Calculations on Cd6 S3 Se2 Te1 (space group Cm, no. 8) with PET-OMat-S (machine-learned potential) yield a Hill-averaged shear modulus G_H of 15.64 GPa and a Hill-averaged Young's modulus of 42.12 GPa.
With HSE06@PBE, we obtain for HfZrS4 (space group P-4m2) a computed direct band gap of 1.870 eV.